First-principles data

| formula | space group | case | theory | remark | result |
|---|---|---|---|---|---|
| CsCl-type YbCd | - | (1 1 1) slab, top layer half a layer of Cd, then Yb | r2SCAN meta-GGA | - | surface energy per unit area 0.93 J/m^2 |
| BaYCuTe3 | Cmcm | La on Ba's site | DD-RSH-CAM | - | E(+/0) - E$_{VBM}$ 1.33 eV; E$_{CBM}$ - E(+/0) 0.03 eV |
| monoclinic ZrO$_{2}$ | #14 | strontium substitutional on zirconium adjacent to a silicon substitutional on zirconium ($\mathrm{Sr_{Zr}}$–$\mathrm{Si_{Zr}}$) | HSE06 hybrid DFT | the host may rearrange around Si_Zr–Sr_Zr(0) | total magnetization for charge state q = 0 0 μB |
| HgBeTe2 | I-42d | (110) face, Te termination above HgBe | r2SCAN+rVV10 | - | Δz of surface Te (positive away from the slab center) 0.19 angstrom |